DFT results

crystal; symmetry; theory; bulk modulus B_0 [GPa]
HfTaSi; Pnma; PET-OMat-S (machine-learned potential); 169